Simulation summary

crystal & symmetry & case & method & result \\
\hline
NbFeSb & F$\bar{4}$3m & (110) face, non-spin-polarized & r2SCAN meta-GGA & work function 4.12 eV \\
FeCoSi$_2$ & P2$_1$ & - & r2SCAN meta-GGA & shear modulus 145 GPa; Young's modulus 361 GPa \\
La$_3$GaO$_6$ & Cmc2$_1$ & - & r²SCAN, for one domain at 0 K & size of the longitudinal piezoelectric coefficient d along c 0.9 pC/N \\
Zr4TiN5 & R-3m & - & r2SCAN meta-GGA & bulk modulus 265 GPa \\
Ti$_3$CBi & Cmcm & - & r2SCAN meta-GGA & formation energy -0.59 eV/atom \\
NiRh$_2$Te$_2$ & Ibam & - & r2SCAN meta-GGA & magnetic moment 0.00 μB/atom \\
Ba$_2$MnZn$_2$Sb$_2$O$_2$ & I4/mmm & (103) face & r2SCAN meta-GGA & surface energy 0.56 J/m2 \\
BaLaCuTe$_3$ & Pnma & - & AMSET without the carriers' screening of phonons (r²SCAN's bands fitted to HSE06's, with spin-orbit coupling) & share of polar phonons in the pure crystal's scattering of electrons at 600 K 99 %; ratio of the best axis's peak power factor with electrons at 600 K by AMSET to the worst axis's at that doping 3.5; peak power factor with electrons at 600 K by AMSET along the best axis 6.7 μW/(cm K²); conductivity with 10¹⁹ electrons per cm³ at 600 K by AMSET 23 S/cm; mobility with 10¹⁹ electrons per cm³ at 600 K by AMSET 14 cm²/(V s) \\
Dy$_4$Rh$_7$Ge$_6$ & Im$\bar{3}$m & - & r2SCAN meta-GGA & density 10.34 g/cm³; energy above competing phases -41 meV/atom; states at Fermi level 0.52 per eV per atom \\
rutile FeF2 & P42/mnm & temperature: 300 & Boltzmann equation in the hybrid HSE06 & mean width of the phonons, as a share of their frequency, at 300 K by the Boltzmann equation in HSE06 2.71 %; share of the lattice thermal conductivity that is tunnelling between modes at 300 K by the Boltzmann equation in HSE06 3.42 % \\
InNbO4 & P2/c & - & r2SCAN meta-GGA & electronic permittivity by r2SCAN 4.80 \\
Ir$_3$Ge$_5$ & P2$_1$/c & - & HSE06 hybrid DFT & theoretical band gap 0.84 eV \\
KGdS$_4$ & P4/nbm & - & r2SCAN meta-GGA & free path beyond which half of the heat is carried at 300 K by the Boltzmann equation in r2SCAN 26.5 nm; share of the heat-carrying phonons' scattering that is by four-phonon collisions at 300 K by the Boltzmann equation in r2SCAN 8.1 % \\
SrCaYBiO$_6$ & P2$_1$ & - & r2SCAN meta-GGA & formation energy -2.66 eV/atom \\
NaAuO$_2$ & Cmcm & - & the Bethe-Salpeter equation for an X-ray absorption spectrum (on r²SCAN's bands) & cross-section at the first peak of the O K edge by the Bethe-Salpeter equation 3.53 Mb \\
orthorhombic GeS$_2$ & - & - & AMSET (on r²SCAN's bands) & mobility of electrons in the photodiode 10.5 cm²/(V s); mobility of holes in the photodiode 1.5 cm²/(V s) \\